Computed values

At the r²SCAN+rVV10 level, aluminum monoselenide [#194] (treated as non-magnetic) shows a calculated density of 3.51 g cm⁻³ and a cohesive energy per atom of 4.04 eV per atom. At the r²SCAN+rVV10 level, Rb2AgInBr6 [P21/c] shows a calculated density of 4.60 g cm⁻³, an energy relative to the most stable decomposition products of -1 meV/atom and a cohesive energy per atom of 2.96 eV per atom. At the r²SCAN+U level, Ba2MoF6 [#64] shows a calculated density of 4.76 g cm⁻³ and an energy relative to the most stable decomposition products of 83 meV/atom. At the DFT (r2SCAN) level, Li10Hg2S7 [Fmm2] shows a calculated density of 3.34 g cm⁻³, an energy relative to the most stable decomposition products of 17 meV/atom and a cohesive energy per atom of 3.19 eV per atom.